Calculated properties

MgCr2Ge4O12 (space group C2) | r²SCAN+U | electron effective mass: 1.80 mₑ
SrIn<sub>2</sub>SnBr<sub>6</sub> (space group R3, rhombohedral), 119Sn Mössbauer spectrum | r²SCAN+rVV10 | Sn isomer shift δ (vs. CaSnO<sub>3</sub> or SnO<sub>2</sub>): 4.18 mm/s | electric quadrupole splitting at the tin nucleus: -0.03 mm/s | principal component of the electric field gradient at the tin site: 0.40 ×10²¹ V/m² | quadrupole asymmetry parameter for tin: 0.00
SrIrGa<sub>4</sub> (space group Pmma, orthorhombic) | r²SCAN | Re ε<sub>r</sub> at 633 nm wavelength: 7.9 | absorptive part ε<sub>2</sub> of the complex permittivity for 633 nm light: 29
CeCuAs2 (space group P4/nmm) | r²SCAN | ΔH<sub>f</sub>: -1.0 eV atom⁻¹